First-principles data

Crystal & Space group & System & Theory & Difference between the highest and lowest coefficients of linear thermal expansion along the lattice axes over 300–1200 K, from molecular dynamics with a universal machine-learning interatomic potential [10⁻⁶/K] \\
\hline
tetragonal Th11Os14Ta4B2O20 & P4/mmm & temperature: 1200 & PET-MAD & 2.9 \\
rhombohedral Li6LaAs3 & R3m & temperature: 1200 & PET-MAD & 8.6 \\